Simulation summary

OH⁻ attack on a GaCl2(H2O)-OGa(OH)2(H2O) cluster representing Ga2O3 with Ga–O bond rupture in aqueous medium, hydrolysis in 1 M etchant with 3 extra explicit solvent waters; LC-ωPBE-D3(BJ)/SMD//B3LYP-D4 (remark: this method missed its lab check; the metal has fewer neighbors than in many solids, so may react far more easily than its film; the metal may hold too few waters; ωB97M-V's barriers on metals are below measured ones; forms with a further bridge, which can be much lower, were left out); Gibbs energy barrier at 25 °C (largest rise from the reactants or any minimum reached first) 32.1 kJ/mol; log10 of the Eyring rate per bond in s⁻¹ (25 °C, 1 mol/L of etchant) 7.2
α-Al2O3 (#167), defect pair of La at the Al position and a native O interstitial, charge +2, spin 1, about C1 symmetry, nucleus: O with 3 Al at 1.88 to 2.01 Å and 1 O at 2.10 Å, with the most spin; HSE; principal ¹⁷O hyperfine value (smallest in size) 16.8 MHz; principal ¹⁷O hyperfine value (middle in size) 17.0 MHz; principal ¹⁷O hyperfine value (largest in size) -123 MHz; core-polarization part of the isotropic ¹⁷O hyperfine coupling 39.3 MHz
non-crystalline In–Ga–Zn oxide with [In]:[Ga]:[Zn] = 1:4:1, Ga atom (bonded to 4 O; 3.42 Å from the defect) at an O vacancy (charge +2; the missing O was bonded to 3 Ga; nearest metals Ga at 1.6 Å, Ga at 2.3 Å, Ga at 3.0 Å, Ga at 3.2 Å and Ga at 3.3 Å); LAK on r2SCAN geometries (remark: such values missed their lab check; a learned potential made the glass; includes a lasting rearrangement of the glass); quadrupole coupling C_Q of ⁷¹Ga 21.5 MHz
baddeleyite-type HfO2, defect pair of S at the O position and Sr at the Hf position, O site (3 × Hf, 2.04–2.14 Å), q = -2; r²SCAN; Bader charge of O (mean over 3 atoms 3.5 Å from the defect's centre) -1.35 e; Bader charge of O (one atom 3.6 Å from the defect's centre) -1.35 e; Bader charge of O (one atom 3.8 Å from the defect's centre) -1.35 e; Bader charge of O (one atom 3.9 Å from the defect's centre) -1.30 e; Bader charge of Hf (one atom 4.0 Å from the defect's centre) 2.62 e
ZnSe:As (F-43m, N_As = 3.4×10²⁰ cm⁻³, 1.56% of Se sites), periodic charge-neutral doping, pristine r2SCAN lattice constants, SOC not included; TASK on r2SCAN geometries (remark: not checked against measurements; its carriers are neither clearly free nor bound; the valence band edge is ill-defined); shift on doping of the lowest level into which the valence band edge splits (minority spin) -0.162 eV; spectral weight of the lowest level into which the valence band edge splits (minority spin) 39 %; shift on doping of the second-lowest level into which the valence band edge splits (minority spin) 0.187 eV; spectral weight of the second-lowest level into which the valence band edge splits (minority spin) 60 %
short-circuited Ru(0001)/HfO2(111)/Ru(0001) capacitor with a polar Pca2_1 film, 6 cation planes thick, hcp Ru strained to fit the film, abrupt single-domain model, polarization counted from cubic fluorite, with 1/2 O removed and 1/2 N added for each outermost cation at its top interface, polarized away from the top interface; r2SCAN+rVV10 (remark: not checked against measurements); out-of-plane polarization in the film's middle as a share of the bulk's 108 %
CdTe, Hf at the Cd position; HSE; zero phonon line (hole capture at charge +1) 1.18 eV; relaxation energy (hole capture at charge +1) 0.28 eV; mean phonon energy (hole capture at charge +1) 17 meV; lower bound on the Huang Rhys factor (hole capture at charge +1) 16.1; classical barrier to nonradiative capture (hole capture at charge +1) 0.74 eV; emission peak if radiative (hole capture at charge +1) 0.90 eV
bcc Ta Σ3 (111)[1-10] symmetric tilt grain boundary containing Cu solute, one impurity atom per 0.76 nm²; r²SCAN (remark: only its sign was checked against measurements; the host has moments that may be an artifact); Rice-Wang change in the work of separation per solute atom (negative if embrittling) (solute at its most stable site on either fracture surface) 0.02 eV; change in the work of separation per area (solute at its most stable site on either fracture surface) 0.00 J/m²
Ru at the coincidence interface of Rh(111) with bcc Ta(110), one solute atom per 0.75 nm², matched at 6:5 surface cells, rotated by 19.5°, Ta strained by -0.4% and -2.4%; r²SCAN (remark: this method missed its lab check; an idealized interface, with no sites tried inside the Ta; the host has moments that may be an artifact; the conductor would break within itself first); Rice-Wang change in the work of separation per solute atom (negative if embrittling) (solute on the Rh fracture surface) -0.17 eV; change in the work of separation per area (solute on the Rh fracture surface) -0.04 J/m²
polar o-Hf0.25Zr0.75O2 with 3.12% of the cations replaced by Ti, no applied stress, Zr24Hf7TiO64 quasirandom supercell (one configuration), homogeneous reversal via polar-spacer layer interchange; DFT-LDA (remark: not checked against measurements); energy of the reversed state relative to the start, with the dopants left in place 0.8 meV per formula unit; spontaneous polarization (half the charge switched along c) 56.8 μC/cm²
amorphous Si3N4 with 4.3 NH2 and 4.3 NH per nm², etch step (*N)2(*NH)Si(NH2) + HF(g) + HF(g) → (*N)2SiF(NH2)···*NH2 + HF(g) (HF adding across the Si-N back bond (to *NH), with a second HF as the proton's relay), at the Si that starts bonded to N at 1.71, N at 1.71, N at 1.81 and N at 1.85 Å, 1.16 nm² cell; r2SCAN+rVV10 (remark: not checked against measurements; a proton is already shared or passed in the adsorbed state; one patch of a glass that a learned potential made; one site of one small amorphous model; the surface is metastable, as it has a lower form); co-adsorption energy of both molecules before reaction (negative if bound) -1.93 eV
the aqueous cleavage of the Ti-O bond of Ti(OH)3-OSi(OH)3 (a cluster model of a silicate of Ti) by H3PO4, 3 further explicit waters, etchant at 1 mol/L, a path on which the metal first binds the new group; ωB97M-V/SMD//B3LYP-D4 (remark: this method missed its lab check; the metal has fewer neighbors than in many solids, so may react far more easily than its film; the metal may hold too few waters; ωB97M-V's barriers on metals are below measured ones; forms with a further bridge, which can be much lower, were left out); Gibbs energy barrier at 25 °C (largest rise from the reactants or any minimum reached first) 44.9 kJ/mol; log10 of the Eyring rate per bond in s⁻¹ (25 °C, 1 mol/L of etchant) 4.9
pristine (100) face of TiC, ordered monolayer of the carboxylic acid C9H18O2 (R-COOH → RCOO* + ½ H2, R = octyl), 5.36 molecules per square nanometre, with 1 in the computational cell; optB88-vdW on rev-vdW-DF2 geometries (remark: not checked against measurements; noisy by about 0.05 eV); work function of the uncoated surface 4.69 eV
Ru Σ7 (0001) twist GB (hcp) with S, one impurity atom per 1.33 nm²; RPBE (remark: only its sign in r2SCAN was checked against measurements); Rice-Wang change in the work of separation per solute atom (negative if embrittling) (solute at its most stable site on either fracture surface) -3.19 eV
non-crystalline In–Ga–Zn oxide with [In]:[Ga]:[Zn] = 1:3:6, Zn atom (bonded to 4 O and 1 H; to 4 O without the defect; 2.11 Å from the defect) at interstitial H (charge -1; as H on metal; nearest metals Zn at 1.7 Å, Ga at 1.9 Å, Zn at 2.1 Å, Ga at 2.4 Å and Zn at 2.9 Å); LAK on r2SCAN geometries (remark: such values missed their lab check; a learned potential made the glass; usually not the lowest form at this charge); quadrupole coupling C_Q of ⁶⁷Zn -15.9 MHz
GaSb, antisite Sb on the Ga sublattice, lowest-energy configuration for each charge state; DD-r2SCAN (remark: not checked against measurements); isotropic principal value of the elastic dipole (positive if it expands the crystal) (charge +1, Fermi level at the valence band top) 7.6 eV